Relaxed structures from a DFT study of atomic Br adsorbed on Al-terminated D023-ZrAl3(110)

They can include metastable forms and reference structures, such as a clean host or a free molecule. Learned potentials proposed many of the starting structures, and made any amorphous part.

A slab (Al66BrZr18), relaxed in rev-vdW-DF2 with the first 48 atoms held:
85
Lattice="12.1265 0 0 -0.2084 12.1247 0 0 0 25" pbc="T T F"
Al 6.063 0 6
Al 0.993 1.01 6
Al 8.05 2.021 6
Al 2.979 3.031 6
Al 10.036 4.042 6
Al 4.966 5.052 6
Al -0.104 6.062 6
Al 6.952 7.073 6
Al 1.882 8.083 6
Al 8.938 9.094 6
Al 3.869 10.104 6
Al 10.925 11.114 6
Al 3.529 0.505 7.417
Zr 10.662 1.439 7.417
Zr 5.437 2.602 7.417
Al 0.444 3.537 7.417
Al 7.502 4.546 7.417
Zr 2.508 5.481 7.417
Zr 9.41 6.644 7.417
Al 4.416 7.579 7.417
Al 11.474 8.588 7.417
Zr 6.481 9.523 7.417
Zr 1.256 10.685 7.417
Al 8.389 11.62 7.417
Al 6.063 0 8.834
Al 0.993 1.01 8.834
Al 8.05 2.021 8.834
Al 2.979 3.031 8.834
Al 10.036 4.042 8.834
Al 4.966 5.052 8.834
Al -0.104 6.062 8.834
Al 6.952 7.073 8.834
Al 1.882 8.083 8.834
Al 8.938 9.094 8.834
Al 3.869 10.104 8.834
Al 10.925 11.114 8.834
Zr 3.451 0.581 10.25
Al 10.584 1.516 10.25
Al 5.515 2.525 10.25
Zr 0.522 3.46 10.25
Zr 7.423 4.623 10.25
Al 2.43 5.558 10.25
Al 9.488 6.567 10.25
Zr 4.495 7.502 10.25
Zr 11.396 8.665 10.25
Al 6.403 9.599 10.25
Al 1.334 10.608 10.25
Zr 8.467 11.543 10.25
Al 6.066 -0.001 11.588
Al 8.051 2.019 11.588
Al 10.036 4.042 11.583
Al -0.105 6.065 11.588
Al 1.88 8.084 11.588
Al 3.869 10.104 11.583
Al 1.006 1.023 11.726
Al 2.968 3.019 11.72
Al 4.978 5.064 11.72
Al 6.94 7.06 11.726
Al 8.949 9.104 11.701
Al 10.915 11.104 11.701
Zr 10.653 1.45 13.045
Zr 9.419 6.634 13.045
Zr 6.471 9.532 13.045
Zr 1.266 10.677 13.045
Zr 5.449 2.591 13.05
Zr 2.497 5.493 13.05
Al 3.474 0.563 13.416
Al 0.503 3.483 13.416
Al 7.443 4.601 13.416
Al 4.472 7.521 13.416
Al 11.388 8.673 13.354
Al 8.476 11.535 13.354
Al 8.055 2.01 14.242
Al 10.036 4.042 14.23
Al 12.018 6.074 14.242
Al 1.871 8.088 14.241
Al 3.869 10.104 14.23
Al 5.866 12.121 14.242
Al 1.015 1.033 14.545
Al 2.97 3.021 14.533
Al 4.977 5.063 14.533
Al 6.931 7.051 14.546
Al 8.866 9.02 14.578
Al 10.998 11.189 14.579
Br 9.932 10.104 16.621

A slab (Al66BrZr18), relaxed in rev-vdW-DF2 with the first 48 atoms held:
85
Lattice="12.1265 0 0 -0.2084 12.1247 0 0 0 25" pbc="T T F"
Al 6.063 0 6
Al 0.993 1.01 6
Al 8.05 2.021 6
Al 2.979 3.031 6
Al 10.036 4.042 6
Al 4.966 5.052 6
Al -0.104 6.062 6
Al 6.952 7.073 6
Al 1.882 8.083 6
Al 8.938 9.094 6
Al 3.869 10.104 6
Al 10.925 11.114 6
Al 3.529 0.505 7.417
Zr 10.662 1.439 7.417
Zr 5.437 2.602 7.417
Al 0.444 3.537 7.417
Al 7.502 4.546 7.417
Zr 2.508 5.481 7.417
Zr 9.41 6.644 7.417
Al 4.416 7.579 7.417
Al 11.474 8.588 7.417
Zr 6.481 9.523 7.417
Zr 1.256 10.685 7.417
Al 8.389 11.62 7.417
Al 6.063 0 8.834
Al 0.993 1.01 8.834
Al 8.05 2.021 8.834
Al 2.979 3.031 8.834
Al 10.036 4.042 8.834
Al 4.966 5.052 8.834
Al -0.104 6.062 8.834
Al 6.952 7.073 8.834
Al 1.882 8.083 8.834
Al 8.938 9.094 8.834
Al 3.869 10.104 8.834
Al 10.925 11.114 8.834
Zr 3.451 0.581 10.25
Al 10.584 1.516 10.25
Al 5.515 2.525 10.25
Zr 0.522 3.46 10.25
Zr 7.423 4.623 10.25
Al 2.43 5.558 10.25
Al 9.488 6.567 10.25
Zr 4.495 7.502 10.25
Zr 11.396 8.665 10.25
Al 6.403 9.599 10.25
Al 1.334 10.608 10.25
Zr 8.467 11.543 10.25
Al 8.051 2.021 11.585
Al 10.037 4.043 11.591
Al -0.101 6.08 11.597
Al 1.865 8.079 11.597
Al 3.867 10.103 11.591
Al 5.855 12.123 11.585
Al 1.004 1.025 11.713
Al 2.968 3.022 11.717
Al 4.974 5.063 11.717
Al 6.938 7.061 11.713
Al 8.952 9.105 11.718
Al 10.913 11.1 11.718
Zr 5.45 2.589 13.045
Zr 2.505 5.485 13.025
Zr 9.407 6.632 13.041
Zr 1.267 10.688 13.041
Zr 10.658 1.44 13.051
Zr 6.481 9.526 13.051
Al 11.446 8.615 13.328
Al 3.471 0.572 13.418
Al 0.508 3.482 13.436
Al 7.433 4.603 13.418
Al 4.472 7.516 13.436
Al 8.463 11.548 13.427
Al 8.053 2.017 14.236
Al 10.02 4.032 14.24
Al 3.878 10.12 14.24
Al 5.859 12.122 14.236
Al 11.972 6.034 14.319
Al 1.91 8.134 14.319
Al 1.007 1.016 14.534
Al 2.976 3.034 14.534
Al 4.963 5.056 14.534
Al 6.947 7.059 14.534
Al 8.983 9.087 14.539
Al 10.932 11.07 14.539
Br 0.941 7.022 16.44

A slab (Al66BrZr18), relaxed in rev-vdW-DF2 with the first 48 atoms held:
85
Lattice="12.1265 0 0 -0.2084 12.1247 0 0 0 25" pbc="T T F"
Al 6.063 0 6
Al 0.993 1.01 6
Al 8.05 2.021 6
Al 2.979 3.031 6
Al 10.036 4.042 6
Al 4.966 5.052 6
Al -0.104 6.062 6
Al 6.952 7.073 6
Al 1.882 8.083 6
Al 8.938 9.094 6
Al 3.869 10.104 6
Al 10.925 11.114 6
Al 3.529 0.505 7.417
Zr 10.662 1.439 7.417
Zr 5.437 2.602 7.417
Al 0.444 3.537 7.417
Al 7.502 4.546 7.417
Zr 2.508 5.481 7.417
Zr 9.41 6.644 7.417
Al 4.416 7.579 7.417
Al 11.474 8.588 7.417
Zr 6.481 9.523 7.417
Zr 1.256 10.685 7.417
Al 8.389 11.62 7.417
Al 6.063 0 8.834
Al 0.993 1.01 8.834
Al 8.05 2.021 8.834
Al 2.979 3.031 8.834
Al 10.036 4.042 8.834
Al 4.966 5.052 8.834
Al -0.104 6.062 8.834
Al 6.952 7.073 8.834
Al 1.882 8.083 8.834
Al 8.938 9.094 8.834
Al 3.869 10.104 8.834
Al 10.925 11.114 8.834
Zr 3.451 0.581 10.25
Al 10.584 1.516 10.25
Al 5.515 2.525 10.25
Zr 0.522 3.46 10.25
Zr 7.423 4.623 10.25
Al 2.43 5.558 10.25
Al 9.488 6.567 10.25
Zr 4.495 7.502 10.25
Zr 11.396 8.665 10.25
Al 6.403 9.599 10.25
Al 1.334 10.608 10.25
Zr 8.467 11.543 10.25
Al 6.063 0.011 11.575
Al 8.038 2.021 11.575
Al 10.027 4.043 11.589
Al 12.02 6.063 11.589
Al 1.881 8.086 11.589
Al 3.866 10.113 11.589
Al 1.003 1.022 11.721
Al 2.983 3.013 11.725
Al 4.984 5.049 11.725
Al 6.941 7.062 11.721
Al 8.953 9.108 11.719
Al 10.911 11.1 11.719
Zr 10.641 1.449 13.042
Zr 9.425 6.644 13.049
Zr 6.471 9.543 13.042
Zr 1.256 10.671 13.049
Zr 5.44 2.6 13.124
Zr 2.511 5.478 13.064
Al 0.426 3.515 13.34
Al 4.438 7.597 13.339
Al 3.438 0.574 13.394
Al 7.431 4.637 13.395
Al 11.408 8.652 13.407
Al 8.456 11.554 13.434
Al 8.068 2.023 14.219
Al -0.104 6.078 14.249
Al 1.866 8.083 14.249
Al 5.853 12.106 14.219
Al 10.016 4.05 14.252
Al 3.86 10.124 14.252
Al 0.981 1.024 14.536
Al 6.938 7.085 14.536
Al 8.945 9.097 14.541
Al 10.921 11.107 14.541
Al 2.815 3.071 14.573
Al 4.923 5.216 14.572
Br 4.939 3.089 16.122

A slab (Al66BrZr18), relaxed in rev-vdW-DF2 with the first 48 atoms held:
85
Lattice="12.1265 0 0 -0.2084 12.1247 0 0 0 25" pbc="T T F"
Al 6.063 0 6
Al 0.993 1.01 6
Al 8.05 2.021 6
Al 2.979 3.031 6
Al 10.036 4.042 6
Al 4.966 5.052 6
Al -0.104 6.062 6
Al 6.952 7.073 6
Al 1.882 8.083 6
Al 8.938 9.094 6
Al 3.869 10.104 6
Al 10.925 11.114 6
Al 3.529 0.505 7.417
Zr 10.662 1.439 7.417
Zr 5.437 2.602 7.417
Al 0.444 3.537 7.417
Al 7.502 4.546 7.417
Zr 2.508 5.481 7.417
Zr 9.41 6.644 7.417
Al 4.416 7.579 7.417
Al 11.474 8.588 7.417
Zr 6.481 9.523 7.417
Zr 1.256 10.685 7.417
Al 8.389 11.62 7.417
Al 6.063 0 8.834
Al 0.993 1.01 8.834
Al 8.05 2.021 8.834
Al 2.979 3.031 8.834
Al 10.036 4.042 8.834
Al 4.966 5.052 8.834
Al -0.104 6.062 8.834
Al 6.952 7.073 8.834
Al 1.882 8.083 8.834
Al 8.938 9.094 8.834
Al 3.869 10.104 8.834
Al 10.925 11.114 8.834
Zr 3.451 0.581 10.25
Al 10.584 1.516 10.25
Al 5.515 2.525 10.25
Zr 0.522 3.46 10.25
Zr 7.423 4.623 10.25
Al 2.43 5.558 10.25
Al 9.488 6.567 10.25
Zr 4.495 7.502 10.25
Zr 11.396 8.665 10.25
Al 6.403 9.599 10.25
Al 1.334 10.608 10.25
Zr 8.467 11.543 10.25
Al 6.063 0.001 11.585
Al 8.051 2.023 11.591
Al 10.053 4.045 11.597
Al 12.02 6.045 11.597
Al 1.881 8.082 11.591
Al 3.867 10.104 11.585
Al 1.005 1.025 11.718
Al 2.966 3.019 11.718
Al 4.979 5.064 11.713
Al 6.943 7.061 11.717
Al 8.95 9.103 11.717
Al 10.913 11.101 11.713
Zr 10.651 1.438 13.042
Zr 2.509 5.492 13.042
Zr 9.413 6.64 13.024
Zr 6.468 9.535 13.045
Zr 5.438 2.598 13.051
Zr 1.26 10.685 13.051
Al 0.473 3.508 13.329
Al 3.456 0.576 13.425
Al 7.445 4.609 13.437
Al 4.485 7.521 13.418
Al 11.41 8.643 13.437
Al 8.448 11.552 13.418
Al 6.06 0.003 14.235
Al 8.041 2.005 14.24
Al 1.898 8.091 14.24
Al 3.865 10.107 14.235
Al 10.008 3.994 14.319
Al -0.057 6.091 14.319
Al 0.986 1.053 14.541
Al 2.937 3.037 14.541
Al 4.971 5.066 14.534
Al 6.955 7.069 14.534
Al 8.943 9.09 14.534
Al 10.911 11.109 14.534
Br 10.975 5.105 16.442
